tetragonal In2Cu2Ni2TiHf (P-4m2, No. 115), tin substituting for indium (SnIn) (site 1 of 2), site fraction 1/8
functional: DFT-LDA
remark: doubtful: it includes the strain energy of another functional's geometry
substitution energy: -0.29 eV

monoclinic Al2In3N3P2 (Cm, No. 8), lead substituting for indium (PbIn) (site 2 of 3), site fraction 1/9
functional: DFT (PBEsol)
substitution energy: 1.76 eV